Calculated properties

Nb3S4 (P6_3/m) | r2SCAN+rVV10 | density of states within about 0.4 eV of the Fermi level 0.407 states/eV per atom
Al7Cu (P4/mmm) | r2SCAN+rVV10 (remark: doubtful) | density of states within about 0.4 eV of the Fermi level 0.326 states/eV per atom
CaPt2Y (Fm-3m), Au substitutional on Pt, 1 in 16 | DFT (r2SCAN) | density of states within about 0.4 eV of the Fermi level 0.432 states/eV per atom
NiSb2 (Pa-3), neutral missing Sb atom, 24-atom cell | AM05 | density of states within about 0.4 eV of the Fermi level 0.475 states/eV per atom
AlBInSb3 (Imm2), neutral missing Al atom, 30-atom cell | OFR2 | density of states within about 0.4 eV of the Fermi level 0.258 states/eV per atom
Mo2RhCo (P4/mmm) | BLYP | density of states within about 0.4 eV of the Fermi level 0.764 states/eV per atom
Co3NiPd2Pt2 (P-4m2) | DFT (PBEsol) | density of states within about 0.4 eV of the Fermi level 1.265 states/eV per atom | spin polarisation near the Fermi level -57.65 % | largest spin moment on one atom 1.898 μB
Ir2PtRh (P4/mmm), neutral Pt-on-Rh antisite defect, 32-atom cell | DFT (PBEsol) | density of states within about 0.4 eV of the Fermi level 1.280 states/eV per atom
RuS, neutral missing Ru atom in a sheet, 36-atom cell | HISS | density of states within about 0.4 eV of the Fermi level 0.203 states/eV per atom
Hf4ZnN2S (P-6m2), neutral S vacancy, 32-atom cell | hybrid DFT (HSE06) | density of states within about 0.4 eV of the Fermi level 0.274 states/eV per atom
BaZnGa2Al (I-4m2), neutral Al interstitial, 25-atom cell | PBEsol+U | density of states within about 0.4 eV of the Fermi level 0.314 states/eV per atom
TaMnIrRh (I-4m2) | DFT (LDA) | density of states within about 0.4 eV of the Fermi level 0.895 states/eV per atom | largest spin moment on one atom 2.304 μB